HSE06 run on MgIrP (P-6m2) finished: calculated band gap = 0.00 eV
r2SCAN+D4 run on HgLi₂Br₄ (I-42m, No. 121), pressurized to 1.5 GPa finished: volume = 26.3 Å³/atom
PBEsol run on Rb₃TeO₃F₃ (R3, No. 146) finished: lowest optical phonon at the zone centre (negative if imaginary) = 48.82 cm⁻¹, mean electronic relative permittivity = 2.543, long-wavelength refractive index (mean over directions) = 1.595, birefringence (extraordinary less ordinary index) = -0.016
MACE-MPA-0 (machine-learned potential) run on In₃Al₃Co₄Mn₂ (I4/mmm, No. 139) finished: formation energy = -0.09 eV/atom
PET-OMat-S (machine-learned potential) run on AgPt₂Y₂ (Immm, No. 71) (remark: without LO-TO splitting) finished: highest zone-center phonon frequency = 187 cm-1
MACE-MPA-0 (machine-learned potential) run on TiPtHg (P4/nmm) finished: shear modulus (Hill average) = 27.34 GPa, Young's modulus (Hill average) = 74.68 GPa, elastic constant C11 = 120.5 GPa, elastic constant C12 = 98.49 GPa, elastic constant C13 = 81.49 GPa, elastic constant C33 = 94.12 GPa
MS0 run on Al₅Rh₄Ru (P4/mmm, No. 123) finished: volume = 13.1 Å³/atom
r2SCAN run on LuLiC (F-43m, No. 216) finished: formation energy = -0.36 eV/atom
PBEsol run on InCr₂B (P6₃/mmc, No. 194) finished: transverse speed of sound in a polycrystal = 3.693 km/s, elastic Debye temperature = 524.2 K
MACE-MPA-0 (machine-learned potential) run on LuLa₂O₃ (P-3m1, No. 164) finished: formation energy = -3.00 eV/atom
B1WC run on NaLiSrSiO4 (I-4), -2% biaxial strain in the (001) plane finished: calculated band gap = 6.25 eV
HSE06 run on SnSi₆C (Pm, No. 6), biaxial ε_∥ = -0.75%, (100) plane finished: energy relative to the unstrained cell = 1.589 meV/atom, mean in-plane stress, positive in tension = -1.871 GPa